Computed values

1T-titanium ditelluride (P-3m1, No. 164), sheet, 1 layer thick by LDA → electronic density of states near the Fermi level (within about 0.2 eV) 0.501 states/eV per atom
CaLa2Te3(10-10) slab (P-3m1, No. 164), 15.5 Å thin film by r2SCAN+SOC → electronic density of states near the Fermi level (within about 0.2 eV) 0.587 states/eV per atom
SrCu(11-20) slab (R-3m, No. 166), 6.4 Å thin film by r²SCAN → electronic density of states near the Fermi level (within about 0.2 eV) 0.580 states/eV per atom
Ga2Sn2Bi (P4/mbm) by HSE06 → electronic density of states near the Fermi level (within about 0.2 eV) 0.441 states/eV per atom
Pt6Pd5Ga(001) slab (Immm, No. 71), 5.8 Å thin film by r²SCAN → electronic density of states near the Fermi level (within about 0.2 eV) 1.258 states/eV per atom
WAl(110) slab (P4/nmm, No. 129), 11.5 Å thin film by HSE06 → electronic density of states near the Fermi level (within about 0.2 eV) 0.337 states/eV per atom
Rh2B(010) slab (Pnma, No. 62), 3.8 Å thin film by r2SCAN+D3(BJ) → electronic density of states near the Fermi level (within about 0.2 eV) 1.325 states/eV per atom
RuRh4Pt4, (100) film, around 8 Å in thickness, indices relative to the ordered structure's axes by HSE06 → electronic density of states near the Fermi level (within about 0.2 eV) 0.816 states/eV per atom
Mg2Sc3Ni2 (Cmmm, No. 65) by r²SCAN → electronic density of states near the Fermi level (within about 0.2 eV) 0.671 states/eV per atom, spin polarisation of the electronic states near the Fermi level 5.96 %, highest spin moment of any atom 0.343 Bohr magnetons
Y2PdGe2(100) slab (P4/mbm, No. 127), 13.5 Å thin film by PBEsol → electronic density of states near the Fermi level (within about 0.2 eV) 0.554 states/eV per atom
Y2Ga2Se(11-20) slab (R-3m, No. 166), 6.1 Å thin film by rSCAN → electronic density of states near the Fermi level (within about 0.2 eV) 0.638 states/eV per atom
Y2IrNi(110) slab (Amm2, No. 38), 8.4 Å thin film by HSE12 → electronic density of states near the Fermi level (within about 0.2 eV) 0.357 states/eV per atom
YTi2Co3(110) slab (P4/mmm, No. 123), 4.2 Å thin film by r2SCAN+rVV10 → electronic density of states near the Fermi level (within about 0.2 eV) 0.961 states/eV per atom
CaRu4Sn6(001) slab (I-42m, No. 121), 14.7 Å thin film by r2SCAN+SOC → electronic density of states near the Fermi level (within about 0.2 eV) 0.695 states/eV per atom
PtCu4 (I4/mmm), (110) surface, 5.8 Å film by r²SCAN → electronic density of states near the Fermi level (within about 0.2 eV) 0.416 states/eV per atom
Sc4PdZnGa2 (R-3m), (11-20) surface, 11.7 Å film by r²SCAN → electronic density of states near the Fermi level (within about 0.2 eV) 0.612 states/eV per atom
Sc5As4Se(010) slab (Immm, No. 71), 8.1 Å thin film by rev-vdW-DF2 → electronic density of states near the Fermi level (within about 0.2 eV) 0.275 states/eV per atom
ThNiAl(10-10) slab (P-62m, No. 189), 12.0 Å thin film by rVV10 → electronic density of states near the Fermi level (within about 0.2 eV) 0.715 states/eV per atom
BaSr3Zn2 (P4mm), (110) surface, 5.5 Å film by HISS (remark: doubtful) → electronic density of states near the Fermi level (within about 0.2 eV) 0.823 states/eV per atom
Ti3Zn2O, (001) film, slab thickness of about 8 Å, indexed in the ordered cell, Ti atoms nearest the surface replaced with Zr by HSE06 → electronic density of states near the Fermi level (within about 0.2 eV) 0.406 states/eV per atom
YScAgCu (P4mm, No. 99) by HSE06 → electronic density of states near the Fermi level (within about 0.2 eV) 0.524 states/eV per atom, average band velocity magnitude at EF 5.004 10⁵ m/s
Sc4AsSe4(001) slab (I4/m, No. 87), 5.4 Å thin film by r²SCAN → electronic density of states near the Fermi level (within about 0.2 eV) 0.570 states/eV per atom
Hf2MoZn2 (Cmmm, No. 65) by r2SCAN+SOC → electronic density of states near the Fermi level (within about 0.2 eV) 0.704 states/eV per atom
Co4Ni3(0001) slab (P63/m, No. 176), 7.9 Å thin film by PBEsol → electronic density of states near the Fermi level (within about 0.2 eV) 1.228 states/eV per atom, spin polarisation of the electronic states near the Fermi level -75.69 %, highest spin moment of any atom 1.800 Bohr magnetons